{"compound": "non-crystalline HfO2 with 6.7 surface OH groups per square nanometer", "system": "trimethylindium adsorbed on a full inhibitor layer of butanethiol (bound by BuSH + OH* → C4H9S* + H2O; 3.3 per nm²), 1.19 nm² of surface per supercell", "method": "transition-state theory on rev-vdW-DF2//r2SCAN+rVV10", "remark": "not checked against measurements; one patch of a glass that a learned potential made; with estimated vibrations", "Arrhenius activation energy of molecular desorption (250 °C) [eV]": 0.77, "log10 of the rate constant of molecular desorption in s⁻¹ (150 °C)": 9.9, "log10 of the rate constant of molecular desorption in s⁻¹ (250 °C)": 11.6, "log10 of the rate constant of molecular desorption in s⁻¹ (350 °C)": 12.8}